Calculated properties

formula; system; method; specific surface energy [J/m²]; measured
Mo (molybdenum); (110) facet, 15.6-Å-thick slab; spline MEAM (force field); 2.62; Mo (bcc, Im-3m): mean surface energy = 2.2 J/m²